gaseous TaCl5 in the saturated vapor over solid Ta2Cl10 (crystalline molecular solid, C2/m symmetry, primitive-cell Z = 3) was studied in r2SCAN+rVV10//rev-vdW-DF2 (remark: the same calculation in rev-vdW-DF2 missed its lab check on differences between like compounds; melting and decomposition are ignored), where its mole fraction at T(P_vap = 1 Torr) equals 1.

gaseous Mo2O2Cl8 in the saturated vapor over solid Mo2O2Cl8 (crystalline molecular solid, P-1 symmetry, primitive-cell Z = 1) was studied in rev-vdW-DF2 (remark: this method missed its lab check on differences between like compounds; melting and decomposition are ignored; this functional's sublimation energies depend on the pseudopotentials), where its mole fraction at T(P_vap = 1 Torr) equals 1.8e-06.

Within r2SCAN-D4//rev-vdW-DF2, gaseous Ga2(dmae)2Cl4 in the saturated vapor over solid Ga2(dmae)2Cl4 (crystalline molecular solid, P21/c symmetry, primitive-cell Z = 2) (remark: the same calculation in rev-vdW-DF2 missed its lab check on differences between like compounds; melting and decomposition are ignored; this method overstates metal-organics' vapor pressures, on average over tenfold) is found to have a mole fraction at T(P_vap = 1 Torr) of 0.85.

Within rev-vdW-DF2, gaseous GaC6H16N in the saturated vapor over solid Ga2(NiPr2)2H4 (molecular crystal, space group C2/c, Z = 2 in the primitive cell, hypothetical structure based on the Al analogue) (remark: this method missed its lab check on differences between like compounds; melting and decomposition are ignored; this method overstates metal-organics' vapor pressures, on average over tenfold; a very soft mode may overstate the entropy and pressure; this functional's sublimation energies depend on the pseudopotentials) is found to have a mole fraction at T(P_vap = 1 Torr) of 0.44.

Within rev-vdW-DF2, gaseous Sn2C6H20O2 in the saturated vapor over solid Sn(Me)3(OH) (chain structure, space group P21, an ordered model of a disordered crystal) (remark: this method missed its lab check on differences between like compounds; melting and decomposition are ignored; this method overstates metal-organics' vapor pressures, on average over tenfold; this functional's sublimation energies depend on the pseudopotentials) is found to have a mole fraction at T(P_vap = 1 Torr) of 1.6e-07.

gaseous InBr3 in the saturated vapor over solid InBr3 (layered crystal, C2/m, 2 formula units in the primitive cell) was studied in rev-vdW-DF2 (remark: this method missed its lab check on differences between like compounds; melting and decomposition are ignored; the volume may be wrong, to judge by measurements; this functional's sublimation energies depend on the pseudopotentials), where its mole fraction at T(P_vap = 1 Torr) equals 0.71.

Within PBE0-D4//rev-vdW-DF2, gaseous Mo2Cl10 in the saturated vapor over solid Mo2Cl10 (crystalline molecular solid, C2/m symmetry, primitive-cell Z = 3) (remark: the same calculation in rev-vdW-DF2 missed its lab check on differences between like compounds; melting and decomposition are ignored; the crystal's vibrations may need more k-points; the crystal's electronic state is unsure) is found to have a mole fraction at T(P_vap = 1 Torr) of 2.7e-05.

Within r2SCAN-D4//rev-vdW-DF2, gaseous AlC6H16NO in the saturated vapor over solid Al2(C4H10NO)2(Me)4 (C4H10NO has SMILES CNCCC[O-]) (crystalline molecular solid, P21/c symmetry, primitive-cell Z = 2) (remark: the same calculation in rev-vdW-DF2 missed its lab check on differences between like compounds; melting and decomposition are ignored; this method overstates metal-organics' vapor pressures, on average over tenfold) is found to have a mole fraction at T(P_vap = 1 Torr) of 0.41.

Within r2SCAN+rVV10//rev-vdW-DF2, gaseous Cu3(C5HF6N2)3 in the saturated vapor over solid Cu3(C5HF6N2)3 (C5HF6N2 has SMILES FC(F)(F)c1cc(C(F)(F)F)[n-]n1) (crystalline molecular solid, P-1 symmetry, primitive-cell Z = 2) (remark: the same calculation in rev-vdW-DF2 missed its lab check on differences between like compounds; melting and decomposition are ignored; a very soft mode may overstate the entropy and pressure) is found to have a mole fraction at T(P_vap = 1 Torr) of 1.

Within r2SCAN+rVV10//rev-vdW-DF2, gaseous TaC13H31O5 in the saturated vapor over solid Ta2(OiPr)8(OMe)2 (crystalline molecular solid, P-1 symmetry, primitive-cell Z = 1) (remark: the same calculation in rev-vdW-DF2 missed its lab check on differences between like compounds; melting and decomposition are ignored; a very soft mode may overstate the entropy and pressure) is found to have a mole fraction at T(P_vap = 1 Torr) of 0.90.

gaseous Zr2Cl8 in the saturated vapor over solid ZrCl4 (one-dimensional polymer, space group P2/c, primitive-cell Z = 2) was studied in rev-vdW-DF2 (remark: this method missed its lab check on differences between like compounds; melting and decomposition are ignored; this functional's sublimation energies depend on the pseudopotentials), where its mole fraction at T(P_vap = 1 Torr) equals 1.1e-05.

gaseous CuC5F3H9O5P in the saturated vapor over solid Cu4(C3H9O3P)4(O2CCF3)4 (C3H9O3P has SMILES COP(OC)OC) (P-1 molecular crystal, primitive cell of 2 formula units, disorder represented by an ordered model) was studied in rev-vdW-DF2 (remark: this method missed its lab check on differences between like compounds; melting and decomposition are ignored; this method overstates metal-organics' vapor pressures, on average over tenfold; a very soft mode may overstate the entropy and pressure; this functional's sublimation energies depend on the pseudopotentials), where its mole fraction at T(P_vap = 1 Torr) equals 1.

gaseous CuC10H19N2 in the saturated vapor over solid Cu2(C10H19N2)2 (C10H19N2 has SMILES CC(C)(C)N=C1CCC(C)(C)[N-]1) (crystalline molecular solid, P21/c symmetry, primitive-cell Z = 2) was studied in r2SCAN+rVV10//rev-vdW-DF2 (remark: the same calculation in rev-vdW-DF2 missed its lab check on differences between like compounds; melting and decomposition are ignored; a very soft mode may overstate the entropy and pressure), where its mole fraction at T(P_vap = 1 Torr) equals 3.1e-17.

gaseous TiC10H30N6Si in the saturated vapor over solid Ti2(C6H18N4Si)2(NMe2)4 (C6H18N4Si has SMILES CN(C)[Si]([N-2])(N(C)C)N(C)C) (crystalline molecular solid, P-1 symmetry, primitive-cell Z = 1) was studied in r2SCAN-D4//rev-vdW-DF2 (remark: the same calculation in rev-vdW-DF2 missed its lab check on differences between like compounds; melting and decomposition are ignored; this method overstates metal-organics' vapor pressures, on average over tenfold), where its mole fraction at T(P_vap = 1 Torr) equals 6.7e-20.

gaseous CuC9H19N2O in the saturated vapor over solid Cu2(C9H19N2O)2 (C9H19N2O has SMILES CCOC(=NC(C)C)[N-]C(C)C) (molecular crystal, space group P21/c, 2 formula units per primitive cell) was studied in r2SCAN+rVV10//rev-vdW-DF2 (remark: the same calculation in rev-vdW-DF2 missed its lab check on differences between like compounds; melting and decomposition are ignored; a very soft mode may overstate the entropy and pressure), where its mole fraction at T(P_vap = 1 Torr) equals 1.1e-22.

gaseous Cu2(iPr-guan)2 in the saturated vapor over solid Cu2(iPr-guan)2 (molecular crystal, C2221, Z = 2 (primitive cell)) was studied in r2SCAN-D4//rev-vdW-DF2 (remark: the same calculation in rev-vdW-DF2 missed its lab check on differences between like compounds; melting and decomposition are ignored; this method overstates metal-organics' vapor pressures, on average over tenfold), where its mole fraction at T(P_vap = 1 Torr) equals 1.